First-principles data

With ωB97M-V//ωB97X-D3(BJ), we obtain for gaseous V(NEtMe)2 (name: bis(ethylmethylamido)vanadium) a lowest-energy spin multiplicity of 4.

With ωB97M-V//ωB97X-D3(BJ), we obtain for gaseous Mo(C4H6)(CO)2⁺ (cation of: (butadiene)dicarbonylmolybdenum) (remark: a ground state's spin is unsure) a lowest-energy spin multiplicity of 2.

Calculations on gaseous CF3OO⁺ (in loosely held pieces, cation of: trifluoromethylperoxyl radical) with ωB97M-V//ωB97X-D3(BJ) yield a lowest-energy spin multiplicity of 3.

With ωB97M-V//ωB97X-D3(BJ), we obtain for gaseous MoMe(CO)⁺ (cation of: carbonyl(methyl)molybdenum) a lowest-energy spin multiplicity of 5.

Calculations on gaseous Ni(MeCp)(OH)⁺ (cation of: hydroxo(methylcyclopentadienyl)nickel) with ωB97M-V//ωB97X-D3(BJ) (remark: spin-contaminated) yield a lowest-energy spin multiplicity of 2.

With ωB97M-V//ωB97X-D3(BJ), we obtain for gaseous Rh(OMe)3 (name: trimethoxorhodium) a lowest-energy spin multiplicity of 1.

Calculations on gaseous RhOI⁺ (cation of: iodooxorhodium) with ωB97M-V//ωB97X-D3(BJ) (remark: a ground state's spin is unsure) yield a lowest-energy spin multiplicity of 4.

With ωB97M-V//ωB97X-D3(BJ), we obtain for gaseous Mo(CO)(PH3)⁻ (rearranged, anion of: carbonyl(phosphine)molybdenum) a lowest-energy spin multiplicity of 2.

With ωB97M-V//PBE0-D3(BJ), we obtain for gaseous Pt(OAc)2 a spin multiplicity 2S+1 of the electronic ground state of 1.

Calculations on gaseous Ir(NMe2)3⁺ (cation of: tris(dimethylamido)iridium) with ωB97M-V//ωB97X-D3(BJ) yield a lowest-energy spin multiplicity of 2.

Calculations on gaseous BCl2(NH3)⁻ (in loosely held pieces, anion of: amminedichloroboron) with ωB97M-V//ωB97X-D3(BJ) yield a lowest-energy spin multiplicity of 1.

With ωB97M-V//ωB97X-D3(BJ), we obtain for gaseous MoCpH(CO)2⁻ (anion of: dicarbonyl(cyclopentadienyl)hydridomolybdenum) a lowest-energy spin multiplicity of 2.